We ran BEEF-vdW on tetragonal CoRh6Pt (No. 123) (remark: doubtful: it includes the strain energy of another functional's geometry) and found that its enthalpy of formation is 0.05 eV/atom.